Computed values

As dangling bond (backed by one As, one Ga and one In) with O in place of the As near the interface of Al2O3 on As-terminated In0.5Ga0.5As(001), top interface Al$_2$O$_3$/In$_{0.5}$Ga$_{0.5}$As(001) with As termination, no. 1, 0.9 Å on the In$_{0.5}$Ga$_{0.5}$As side by HSE (remark: one site in one model; one charge is only metastable; this method missed its lab check) => +1/0 CTL relative to the In$_{0.5}$Ga$_{0.5}$As VBM -0.08 eV